First-principles data

* O9Si4Sr (C2, No. 5): WC (remark: doubtful: it includes the strain energy of another functional's geometry) E_f -2.84 eV atom⁻¹
* tin lead silicide (Sn2PbSi) (R3m, No. 160): DFT (LDA) volume 30.3 A^3/atom
* ordered In0.6Al0.4P (I-4m2, No. 119): DFT-r2SCAN volume 23.5 A^3/atom
* GaB (R3m): DFT-PBEsol resistivity–mean free path product in the basal plane 9.546 10⁻¹⁶ Ω m², ρ_0 × λ (∥ c) 6.704 10⁻¹⁶ Ω m²
* strontium magnesium tin nitride (SrMg3SnN4) (Cm, No. 8): SCAN theoretical E_g (direct) 1.356 eV
* cobalt aluminum silicide (Co2AlSi) (Fm-3m, No. 225): DFT-PBEsol magnetization M 0.28 μB per atom
* Zn3CdAl2P2N8 (P1): vdW-DF-cx electron band mass 0.33 m_0
* ZrPt2S5Se (P3m1): HSE06+D3(BJ) volume 18.7 A^3/atom
* YHfB4 (P6/mmm): DFT-PBEsol volume 10.7 A^3/atom
* Ti-Ni compound TiNi2 (Cmcm, No. 63), uniaxially strained by +2% along [010]: SevenNet-0 (machine-learned potential) total energy per atom referenced to zero strain 2.375 meV/atom, longitudinal stress in uniaxial tension (+) or compression (−) 3.059 GPa
* La-Au-Sn compound LaAuSn (F-43m, No. 216): PET-OMAD-S (machine-learned potential) B_0 74 GPa
* Hf-Au-Li compound HfAuLi2 (F-43m, No. 216), in the unit cell of HfAuZn2: LDA (VWN) density of electronic states g(E) within roughly 0.2 eV on either side of the Fermi level 1.214 states/eV per atom, average Fermi velocity 1.429 10⁵ m/s